Computed values

Sc3RuGa3Si2 (P-62m) | r2SCAN meta-GGA | plasma frequency: 2.49 eV | square root of the mean-square Fermi velocity: 4.13 ×10⁵ m/s | interconnect figure of merit ρλ: 33.6 ×10⁻¹⁶ Ω m² | smallest principal plasma frequency: 2.27 eV | max. plasma freq.: 2.88 eV | resistivity × MFP along the best axis: 25.0 ×10⁻¹⁶ Ω m²
LaAgSn2 (Cmcm) | r2SCAN meta-GGA | plasma frequency: 3.37 eV | square root of the mean-square Fermi velocity: 5.85 ×10⁵ m/s | interconnect figure of merit ρλ: 28.3 ×10⁻¹⁶ Ω m² | smallest principal plasma frequency: 2.14 eV | max. plasma freq.: 4.11 eV | resistivity × MFP along the best axis: 20.7 ×10⁻¹⁶ Ω m²